{"formula": "gas-phase fragmentation reaction [WO₂(OH)₂]⁺ → [OH]⁺ + WO₂(OH)", "xc": "ωB97M-V//ωB97X-D3(BJ)", "remark": "not checked against measurements", "dissociation energy at 0 K [eV]": 7.39}
{"formula": "gas-phase dissociation GaMe(NMe2)2⁻ → GaMe(NMe2)⁻ + NMe2", "xc": "ωB97M-V//ωB97X-D3(BJ)", "remark": "not checked against measurements; the ion is at best metastable", "dissociation energy at 0 K [eV]": 1.79}
{"formula": "gas-phase dissociation Ta(SiH3)Cl4⁺ (rearranged) → TaCl4 + SiH3⁺", "xc": "ωB97M-V//ωB97X-D3(BJ)", "remark": "not checked against measurements", "dissociation energy at 0 K [eV]": 1.96}
{"formula": "gas-phase dissociation MoCpCl(CO)3⁺ → MoCp(CO)3⁺ + Cl", "xc": "ωB97M-V//ωB97X-D3(BJ)", "remark": "not checked against measurements", "dissociation energy at 0 K [eV]": 2.98}